First-principles data

SiH2I2 adsorbed on fluorinated α-Al2O3(0001), with 15.3 bridging F per nm², coverage 0.73 per nm², intact by r²SCAN+rVV10 → minimum nonbonded I(ads)···Al(surf) distance 4.19 Å, maximum adsorption-induced I–Si bond length change 0.004 Å, maximum adsorption-induced Si–H bond length change -0.001 Å